DFT results

- Cr at the bcc Mo Σ19 (116)[1-10] symmetric tilt boundary, solute on the Mo site 1.9 Å away from the interface plane, boundary area of 0.61 nm² per solute atom: r²SCAN (remark: this method missed its lab check) segregation energy relative to a substitutional site in bulk Mo (negative = favorable segregation) -0.31 eV